Crystal & Symmetry & Functional & Remark & Heat of formation [eV atom⁻¹] \\
\hline
YbPd5Al2 & I4/mmm & DFT-PBEsol & doubtful & -0.86 \\